Calculated properties

compound  space group  case  functional  result
SnGeSi2O8  P1  +0.75% uniaxial strain along [001]  DFT-r2SCAN  d_max from O to its first coordination shell 1.955 angstrom
Ge1 N2 O1 Si1  Cc, no. 9  under biaxial strain of +1.5% in the (100) plane  DFT-PBE  d_max from O to its first coordination shell 1.779 angstrom; out-of-plane strain normal to (100) -0.629 %
Mo1 O12 W3  Pmm2, no. 25  +3% [010] uniaxial strain  DFT-PBEsol  d_max from O to its first coordination shell 1.906 angstrom; average strain perpendicular to the loading direction -1.091 %
triclinic CaGe2O5  -  -1.5% [010] uniaxial strain  DFT-PBE  d_max from O to its first coordination shell 1.988 angstrom; average strain perpendicular to the loading direction 0.745 %
GdTaO4  P2/c  +3% biaxial strain in the (001) plane  DFT-PBEsol  d_max from O to its first coordination shell 2.003 angstrom; out-of-plane strain normal to (001) -2.061 %
Co1 K1 O2  Cmme, no. 67  -  DFT (LDA)  d_max from O to its first coordination shell 1.971 angstrom
Mg1 O6 Sn5  Cm, no. 8  pressure: 9 GPa  r2SCAN+D3(BJ)  d_max from O to its first coordination shell 2.189 angstrom; change in cell volume -14.04 %
Nb1 O4 Ti1  Cmmm, no. 65  +3% [001] uniaxial strain  DFT-PBE  d_max from O to its first coordination shell 2.048 angstrom; average strain perpendicular to the loading direction -0.972 %
Cs2Li2SiO4  P-1  -1.2% biaxial strain in the (100) plane  DFT-PBE  d_max from O to its first coordination shell 1.688 angstrom; out-of-plane strain normal to (100) 0.739 %
O4 Sn1 Zn2  Pbam, no. 55  under biaxial strain of -0.5% in the (001) plane  DFT-r2SCAN  d_max from O to its first coordination shell 2.133 angstrom; out-of-plane strain normal to (001) 0.410 %
Nb1 O10 Ta3  Amm2, no. 38  under biaxial strain of -1.2% in the (001) plane  DFT-PBEsol  d_max from O to its first coordination shell 1.984 angstrom; out-of-plane strain normal to (001) 0.832 %
yavapaiite-type BaMoP2O8  -  under biaxial strain of -0.8% in the (001) plane  DFT-PBEsol  d_max from O to its first coordination shell 1.560 angstrom; out-of-plane strain normal to (001) 0.680 %
Nb1 O1 S5 Ta1 Tl2  Pmmm, no. 47  pressure: 1 GPa  DFT-PBEsol  d_max from O to its first coordination shell 2.208 angstrom; change in cell volume -0.992 %
Nb2 O5  Pmm2, no. 25  under biaxial strain of +0.8% in the (010) plane  DFT-PBEsol  d_max from O to its first coordination shell 2.125 angstrom; out-of-plane strain normal to (010) -0.505 %
MoCr3O8  Cmmm  at 6 GPa  DFT-PBE  d_max from O to its first coordination shell 1.965 angstrom; change in cell volume -2.607 %
SnSiO4  Cmmm  -  DFT-PBEsol  d_max from O to its first coordination shell 2.287 angstrom
W2O3S3  Cmm2  at 1 GPa  rev-vdW-DF2  d_max from O to its first coordination shell 1.890 angstrom; change in cell volume -9.928 %
MgZnO2  Pmn21  -2.4% uniaxial strain along [001]  DFT-PBE  d_max from O to its first coordination shell 2.006 angstrom; average strain perpendicular to the loading direction 0.759 %
VMn3O8  Pmmm  +0.5% biaxial strain in the (010) plane  DFT-PBE  d_max from O to its first coordination shell 1.944 angstrom; out-of-plane strain normal to (010) -0.164 %
Nb1 O4 Ta1  Pmmm, no. 47  -  DFT-r2SCAN  d_max from O to its first coordination shell 2.098 angstrom
O24 V1 Zr11  Pmm2, no. 25  under biaxial strain of +2% in the (001) plane  DFT-PBE  d_max from O to its first coordination shell 2.703 angstrom; out-of-plane strain normal to (001) -1.179 %
orthorhombic perovskite ScAlO3  -  under biaxial strain of -1.5% in the (010) plane  DFT-PBEsol  d_max from O to its first coordination shell 2.284 angstrom; out-of-plane strain normal to (010) 1.486 %
Cd1 O6 Zn5  Cm, no. 8  -0.8% [001] uniaxial strain  DFT-PBEsol  d_max from O to its first coordination shell 2.174 angstrom; average strain perpendicular to the loading direction 0.320 %
Hf3 O8 Zr1  Amm2, no. 38  -  DFT-PBE  d_max from O to its first coordination shell 2.079 angstrom